We ran r²SCAN+rVV10 on rescaled PBEsol geometries on the step along [1-10] on the (110) surface of Ta (Im-3m) (unreconstructed, one layer high) (remark: not checked against measurements; run without spin, though a magnetic state lies lower; not resolved from the numerical error) and found that its step-step interaction coefficient A (energy per unit length A/w², terrace width w) is 43 meV Å.